Computed values

1. diamond cubic Si (space group Fd-3m), Sn on Si's site next to Zn on Si's site, charge -1, spin 1/2, about C3v symmetry, nucleus: Zn with 3 Si at 2.33 to 2.34 Å and 1 Sn at 2.66 Å, part of the defect, 2.66 Å from the atom with the most spin: DD-PBE0 on HSE06 geometries (remark: the isotropic part lacks core polarization) ⁶⁷Zn isotropic hyperfine interaction A_iso 11.5 MHz, b(⁶⁷Zn) (hyperfine convention A∥ = a + 2b) 9.61 MHz
2. diffusion of the Si vacancy along the (131) twin boundary in C54 TiSi2, a, b, c in order of increasing length: RPBE (remark: not checked against measurements) energy barrier to migration along [10-1] 0.99 eV, E_m in the plane, perpendicular to [10-1] 1.19 eV, lowest activation energy for migration along the boundary minus that in the bulk 0.58 eV, migration barrier in the easiest direction minus the bulk's, plus the segregation energy -0.58 eV
3. formation of singlet trigonal bipyramidal [VCl5] from singlet octahedral [VCl5(H2O)] in aqueous solution, reaction balanced with liquid water: LC-ωPBE-D3(BJ)/SMD//B3LYP-D4 with no outer waters (remark: not checked against measurements) standard Gibbs free energy change at 25 °C 12.5 kJ/mol
4. fluorinated monoclinic ZrO2(001), with 7.5 bridging F per nm², after adsorbing 1.9 HF per nm², removal of one surface atom as ZrF4(g), 1.07 nm² cell: RPBE//r2SCAN+rVV10 (remark: not checked against measurements; an upper bound) minimum removal energy over the sites sampled, any ligands coming from the surface 1.98 eV